Formula & Symmetry & Functional & Result & experiment \\
\hline
Mo3Ru5 & P-6m2, No. 187 & PET-MAD-S 1.6 (machine-learned potential) & shear modulus (VRH average) 49.49 GPa; Hill-averaged Young's modulus 138.3 GPa; elastic stiffness coefficient c11 275.0 GPa; elastic stiffness coefficient c12 214.7 GPa; elastic stiffness coefficient c13 163.8 GPa; elastic stiffness coefficient c33 407.1 GPa & - \\
MoNb2V & F-43m, No. 216 & PET-OMat-S (machine-learned potential) & shear modulus (VRH average) 17.02 GPa; Hill-averaged Young's modulus 49.56 GPa; elastic stiffness coefficient c11 261.6 GPa; elastic stiffness coefficient c12 152.1 GPa; elastic stiffness coefficient c44 5.63 GPa; Poisson's ratio (Hill) 0.456 & - \\
AgS4Sn2Y & P2/m, No. 10 & r²SCAN & shear modulus (VRH average) 27.17 GPa; Hill-averaged Young's modulus 71.74 GPa; Poisson's ratio (Hill) 0.320; longitudinal wave speed c_L in a polycrystal 4.512 km/s; transverse sound velocity v_t of the polycrystalline aggregate 2.320 km/s; elastic Debye temperature θ_D 271.5 K & - \\
Cu8NbV3 & C2/m, No. 12 & PET-OMat-S (machine-learned potential) & shear modulus (VRH average) 49.75 GPa; Hill-averaged Young's modulus 135.2 GPa; frequency of the highest optical mode at Γ in the computed cell 268.1 1/cm; mixing energy relative to NbCu2 and VCu2 in the Immm structure -1.088 meV atom⁻¹; Poisson's ratio (Hill) 0.359; longitudinal wave speed c_L in a polycrystal 5.246 km/s & - \\
Co3Fe3Ni2Pt2 & P4mm, No. 99 & SevenNet-l3i5 (machine-learned potential) & shear modulus (VRH average) 63.76 GPa; Hill-averaged Young's modulus 168.4 GPa; elastic stiffness coefficient c11 202.6 GPa; elastic stiffness coefficient c12 102.5 GPa; elastic stiffness coefficient c13 154.3 GPa; elastic stiffness coefficient c33 214.2 GPa & - \\
AlGaNP & Pmc21, No. 26 & MACE-MPA-0 (machine-learned potential) & shear modulus (VRH average) 43.84 GPa; Hill-averaged Young's modulus 113.8 GPa; Poisson's ratio (Hill) 0.297; calculated Vickers hardness (empirical relation) 6.620 GPa; longitudinal wave speed c_L in a polycrystal 6.319 km/s; transverse sound velocity v_t of the polycrystalline aggregate 3.393 km/s & - \\
Hf2MoPd & P4/mmm, No. 123 & PET-OMat-S (machine-learned potential) & shear modulus (VRH average) 50.95 GPa; Hill-averaged Young's modulus 137.3 GPa; elastic stiffness coefficient c11 221.5 GPa; elastic stiffness coefficient c12 131.3 GPa; elastic stiffness coefficient c13 103.8 GPa; elastic stiffness coefficient c33 228.8 GPa & - \\
Sr4Zn & I4/m, No. 87 & PET-MAD-S 1.6 (machine-learned potential) & shear modulus (VRH average) 5.24 GPa; Hill-averaged Young's modulus 13.75 GPa; elastic stiffness coefficient c11 18.08 GPa; elastic stiffness coefficient c12 11.13 GPa; elastic stiffness coefficient c13 5.38 GPa; elastic stiffness coefficient c33 30.36 GPa & - \\
Br4FeNa2 & Cmmm, No. 65 & MACE-MPA-0 (machine-learned potential) & shear modulus (VRH average) 9.12 GPa; Hill-averaged Young's modulus 23.32 GPa; Poisson's ratio (Hill) 0.278 & - \\
Mo3Rh & Pm-3n, No. 223 & SevenNet-0 (machine-learned potential) & shear modulus (VRH average) 71.50 GPa; Hill-averaged Young's modulus 197.7 GPa; elastic stiffness coefficient c11 453.3 GPa; elastic stiffness coefficient c12 193.7 GPa; elastic stiffness coefficient c44 46.87 GPa; Poisson's ratio (Hill) 0.382 & - \\
O2Zr & P42/nmc, No. 137 & GGA-PBEsol & shear modulus (VRH average) 74.59 GPa; Hill-averaged Young's modulus 197.8 GPa; elastic stiffness coefficient c11 371.0 GPa; elastic stiffness coefficient c12 224.1 GPa; elastic stiffness coefficient c13 64.82 GPa; elastic stiffness coefficient c33 307.5 GPa & Young's modulus 210 GPa (tetragonal, ceramic, approximate value, Y2O3-stabilised); O2Zr (baddeleyite, P21/c): shear modulus 97 GPa \\
LaY3Ni4O10 & Pm & PET-MAD-S 1.6 (machine-learned potential) & shear modulus (VRH average) 62.31 GPa; Hill-averaged Young's modulus 164.7 GPa; frequency of the highest optical mode at Γ in the computed cell 626.6 1/cm; mixing energy relative to La2Ni2O5 and Y2Ni2O5 in the P42/m structure 10.03 meV atom⁻¹; Poisson's ratio (Hill) 0.322; longitudinal wave speed c_L in a polycrystal 6.171 km/s & - \\
Ir4Ni4Pd & I4/mmm & PET-OMat-S (machine-learned potential) & shear modulus (VRH average) 110.9 GPa; Hill-averaged Young's modulus 288.8 GPa; elastic stiffness coefficient c11 416.7 GPa; elastic stiffness coefficient c12 131.3 GPa; elastic stiffness coefficient c13 185.4 GPa; elastic stiffness coefficient c33 351.1 GPa & - \\
ordered NaNbSe1.5S0.5 & P3m1, No. 156 & PET-OMAD-S (machine-learned potential) & shear modulus (VRH average) 40.49 GPa; Hill-averaged Young's modulus 101.2 GPa; elastic stiffness coefficient c11 133.0 GPa; elastic stiffness coefficient c12 49.39 GPa; elastic stiffness coefficient c13 33.22 GPa; elastic stiffness coefficient c33 112.2 GPa & - \\
AlC2KO6 & R-3, No. 148 & MACE-MPA-0 (machine-learned potential) & shear modulus (VRH average) 32.79 GPa; Hill-averaged Young's modulus 82.60 GPa; elastic stiffness coefficient c11 174.2 GPa; elastic stiffness coefficient c12 31.66 GPa; elastic stiffness coefficient c13 35.11 GPa; elastic stiffness coefficient c33 50.26 GPa & - \\
SrLa3LiMg & I4/mmm & PET-OMat-S (machine-learned potential) & shear modulus (VRH average) 12.35 GPa; Hill-averaged Young's modulus 31.33 GPa; frequency of the highest optical mode at Γ in the computed cell 263.4 1/cm; mixing energy relative to SrLa3Mg2 and SrLa3Li2 in the P4/mmm structure -1.733 meV atom⁻¹; Poisson's ratio (Hill) 0.268; longitudinal wave speed c_L in a polycrystal 3.051 km/s & - \\
CuLaSTe & P21/c, No. 14 & GGA-PBEsol & shear modulus (VRH average) 37.55 GPa; Hill-averaged Young's modulus 95.43 GPa; Poisson's ratio (Hill) 0.271; longitudinal wave speed c_L in a polycrystal 4.237 km/s; transverse sound velocity v_t of the polycrystalline aggregate 2.376 km/s; elastic Debye temperature θ_D 278.4 K & - \\
wurtzite CdTe & P63mc & GGA-PBEsol & shear modulus (VRH average) 13.87 GPa; Hill-averaged Young's modulus 37.47 GPa; elastic stiffness coefficient c11 61.32 GPa; elastic stiffness coefficient c12 35.05 GPa; elastic stiffness coefficient c13 28.39 GPa; elastic stiffness coefficient c33 71.51 GPa & CdTe (F-43m): shear modulus 14.2 GPa, Young's modulus 38.1 GPa (literature aggregate value) \\
N6Ta3TiW2 & P3m1, No. 156 & SevenNet-l3i5 (machine-learned potential) & shear modulus (VRH average) 127.9 GPa; Hill-averaged Young's modulus 328.2 GPa; elastic stiffness coefficient c11 489.0 GPa; elastic stiffness coefficient c12 235.4 GPa; elastic stiffness coefficient c13 82.80 GPa; elastic stiffness coefficient c33 500.6 GPa & - \\
MgIrZn & I4mm & PET-OMAD-S (machine-learned potential) & shear modulus (VRH average) 57.88 GPa; Hill-averaged Young's modulus 148.4 GPa; elastic stiffness coefficient c11 173.9 GPa; elastic stiffness coefficient c12 109.0 GPa; elastic stiffness coefficient c13 91.13 GPa; elastic stiffness coefficient c33 121.5 GPa & - \\
AsBiIn4PSb & Pm, No. 6 & optPBE-vdW & shear modulus (VRH average) 17.90 GPa; Hill-averaged Young's modulus 46.69 GPa; frequency of the highest optical mode at Γ in the computed cell 252.9 1/cm; mixing energy relative to In4PAsSb2 and In4PAsBi2 in the Amm2 structure 1.896 meV atom⁻¹; Poisson's ratio (Hill) 0.304; longitudinal wave speed c_L in a polycrystal 3.377 km/s & - \\
BaSrCa4P2Sb2 & I4mm & AM05 & shear modulus (VRH average) 10.89 GPa; Hill-averaged Young's modulus 28.85 GPa; frequency of the highest optical mode at Γ in the computed cell 331.7 1/cm; Poisson's ratio (Hill) 0.325; longitudinal wave speed c_L in a polycrystal 3.622 km/s; transverse sound velocity v_t of the polycrystalline aggregate 1.846 km/s & - \\
Fe6CoNi3 & P4mm & EAM (force field) & shear modulus (VRH average) 45.09 GPa; Hill-averaged Young's modulus 121.6 GPa; elastic stiffness coefficient c11 240.8 GPa; elastic stiffness coefficient c12 36.32 GPa; elastic stiffness coefficient c13 123.5 GPa; elastic stiffness coefficient c33 152.3 GPa & - \\
CsRbCa2Bi2 & P4mm & HSE & shear modulus (VRH average) 8.91 GPa; Hill-averaged Young's modulus 22.68 GPa; elastic stiffness coefficient c11 35.47 GPa; elastic stiffness coefficient c12 4.57 GPa; elastic stiffness coefficient c13 11.11 GPa; elastic stiffness coefficient c33 25.07 GPa & - \\
Al6NiTi3 & Amm2, No. 38 & MACE-MPA-0 (machine-learned potential) & shear modulus (VRH average) 47.13 GPa; Hill-averaged Young's modulus 125.3 GPa; frequency of the highest optical mode at Γ in the computed cell 333.3 1/cm; Poisson's ratio (Hill) 0.329; longitudinal wave speed c_L in a polycrystal 6.837 km/s; transverse sound velocity v_t of the polycrystalline aggregate 3.451 km/s & - \\
CHf3N6Ti4 & R3m, No. 160 & PET-OMAD-S (machine-learned potential) & shear modulus (VRH average) 160.8 GPa; Hill-averaged Young's modulus 398.4 GPa; elastic stiffness coefficient c11 459.0 GPa; elastic stiffness coefficient c12 133.7 GPa; elastic stiffness coefficient c13 171.6 GPa; elastic stiffness coefficient c33 416.3 GPa & - \\
Ni6RhW & I4/mmm, No. 139 & SevenNet-l3i5 (machine-learned potential) & shear modulus (VRH average) 77.02 GPa; Hill-averaged Young's modulus 208.6 GPa; elastic stiffness coefficient c11 349.6 GPa; elastic stiffness coefficient c12 222.2 GPa; elastic stiffness coefficient c13 215.6 GPa; elastic stiffness coefficient c33 232.4 GPa & - \\
ordered Hf0.5Zr0.5H2S2 & C2/m, No. 12 & PET-OMAD-S+D3(BJ) (machine-learned potential) & shear modulus (VRH average) 14.40 GPa; Hill-averaged Young's modulus 34.17 GPa; frequency of the highest optical mode at Γ in the computed cell 3919 1/cm; Poisson's ratio (Hill) 0.187 & - \\
GaIn2PSb2 & I-4m2, No. 119 & PET-MAD-S 1.6 (machine-learned potential) & shear modulus (VRH average) 25.74 GPa; Hill-averaged Young's modulus 66.04 GPa; elastic stiffness coefficient c11 89.30 GPa; elastic stiffness coefficient c12 22.58 GPa; elastic stiffness coefficient c13 39.73 GPa; elastic stiffness coefficient c33 73.76 GPa & - \\
MoN3Y & Pmc21, No. 26 & SevenNet-l3i5 (machine-learned potential) & shear modulus (VRH average) 43.91 GPa; Hill-averaged Young's modulus 115.4 GPa; Poisson's ratio (Hill) 0.314; longitudinal wave speed c_L in a polycrystal 5.385 km/s; transverse sound velocity v_t of the polycrystalline aggregate 2.802 km/s; elastic Debye temperature θ_D 392.3 K & - \\
AuIn2Yb & Cmcm, No. 63 & PET-OMat-S (machine-learned potential) & shear modulus (VRH average) 28.02 GPa; Hill-averaged Young's modulus 74.92 GPa; Poisson's ratio (Hill) 0.337; longitudinal wave speed c_L in a polycrystal 3.245 km/s; transverse sound velocity v_t of the polycrystalline aggregate 1.610 km/s; elastic Debye temperature θ_D 189.1 K & - \\
HfPtS4 & C2/m, No. 12 & PET-MAD-S 1.6+D3(BJ) (machine-learned potential) & shear modulus (VRH average) 21.25 GPa; Hill-averaged Young's modulus 53.35 GPa; Poisson's ratio (Hill) 0.256 & - \\